Within HSE06, Y_Hf (3-fold site) in Hf4BiAsP2 (space group P-6m2, #187) (1/16 substitution) is found to have an energy of substitution of -0.58 eV. Mg2PbSiP4 (space group I-4, #82) was studied in PBEsol, where its compression modulus equals 63 GPa. Within r2SCAN, a (100)-oriented BaPd2GeAs surface (space group I4/mmm, #139) (4.4 Å thin film) is found to have an average nearest-neighbor distance of 2.679 Å, a slab thickness between the outermost nuclei of 2.795 Å and a minimum nearest-neighbour distance of 2.463 Å. Al_Zn in Ni6Zn2C (space group Fm-3m, #225) (1/8 substitution) was studied in OFR2, where its density of states N(E) averaged over approximately EF ± 0.4 eV equals 0.386 states/eV per atom. Neutral Va_Ni in Ni2Se3 (space group R-3c, #167) (30 atoms per supercell) was studied in PBEsol, where its density of states N(E) averaged over approximately EF ± 0.4 eV equals 0.602 states/eV per atom. An atomically thin sheet of Mn2GeI6 (space group P-31m, #162) (2-layer slab) was studied in SCAN+rVV10 (remark: not the ground state), where its maximum spin magnetic moment on a single atom equals 4.469 μ_B. a (001)-oriented Pd8Zn2As surface (space group Immm, #71) (6.6 Å thin film) was studied in r2SCAN, where its work function Φ equals 4.95 eV. Within PBEsol, Sn2SiGeO8 (space group C2) is found to have a V/N of 15.8 Å3/atom. Mg4SnSeS2Te2 (space group Pm) was studied in HSE03, where its median energy of optical transitions equals 4.421 eV. Within HSE06, Hf substituting for Sc (site 2 of 3) in Sc6AlN7 (space group Immm) (8.33% Hf) is found to have a calculated largest spacing between adjacent energy levels near the Fermi level of 1.022 eV and a calculated highest occupied to lowest unoccupied eigenvalue gap of 0.000 eV. A neutral Al-on-P antisite (site 1 of 3) in Ga6Al2P3As5 (space group Pm) (32-atom cell) was studied in revTPSS (remark: doubtful), where its net spin magnetisation per cell equals 0.444 μ_B and its maximum spin magnetic moment on a single atom equals 0.041 μ_B. a (100)-oriented RbKSc2As2O surface (space group I4mm, #107) (8.7 Å thin film) was studied in r2SCAN, where its conduction band minimum below the vacuum level equals 1.58 eV. Within BEEF-vdW, S substituting for O in RaSrNiWO6 (space group F-43m) (1 in 24) (remark: not the ground state; doubtful: it includes the strain energy of another functional's geometry) is found to have an energy of substitution of 3.38 eV. RuCo2Ga4 (space group I4/mmm, #139) was studied in r2SCAN, where its net spin moment equals 0.09 μB/atom. Within PBEsol, a (101)-oriented ordered IrIn0.2Al0.8 surface (space group P4/mmm, #123) (8.8 Å thin film) is found to have a γ_surf of 2.73 J/m^2. Neutral Va_P (site 2 of 3) in Ga6NP5 (space group C222, #21) (24 atoms per supercell) was studied in r2SCAN, where its average displacement of first-nearest-neighbor atoms away from the defect site equals -0.194 Å and its displacement d_max of the most displaced host atom equals 0.503 Å.